First-principles data

1. Ir₂SrAs₂ (No. 139): GGA-PBEsol calculated band gap 0.00 eV